Calculated properties

Ga2O3 in the amorphous state, H atom (neighbours Ga at 1.54 Å (which has 3 O); nearest O at 2.32 and 2.71 Å) at interstitial H (charge -1; as H on metal; nearest metals Ga at 1.5 Å, Ga at 2.6 Å, Ga at 3.4 Å, Ga at 3.4 Å and Ga at 3.5 Å) | LAK on r2SCAN geometries (remark: such values missed their lab check, which had only other elements; a learned potential made the glass; usually not the lowest form at this charge) | quadrupole coupling C_Q of ²H 0.080 MHz | field-gradient asymmetry η 0.06
one additional Cl atom incorporated in an amorphous Mo2C matrix, mean of all supercells, at the rate-limiting saddle of the lowest-barrier percolating path | r2SCAN (remark: a learned potential made the glass) | distance from Cl to the nearest host atom 2.27 Å | coordination number of Cl 6
interstitial Ni in H-free amorphous SiOC at 9% C, charge state +2, EF at midgap, averaged over the lowest-energy site of each cell | HSE06 on r2SCAN geometries (remark: not checked against measurements; the glass is a bond-switching model) | solution energy (against a free Ni atom) -0.46 eV
the reaction Co(CH2CHCH2)* → Co(CH2CHCH)* + H* on Co/Si-terminated CoSi2(110) | harmonic transition-state theory on optB88-vdW//rev-vdW-DF2 (remark: the same calculation in rev-vdW-DF2 missed its lab check on barriers; the surface itself rearranges) | log10 of the forward rate constant in s⁻¹ (200 °C) 5.6 | log10 of the forward rate constant in s⁻¹ (300 °C) 6.8 | log10 of the forward rate constant in s⁻¹ (400 °C) 7.7 | log10 of the backward rate constant in s⁻¹ (300 °C, per site at unit coverages) 8.0